Calculated properties

compound, space group, theory, angle from collinear of the spiral's nearest spins that turn [°]
Gd2O3, Ia-3, r²SCAN, 90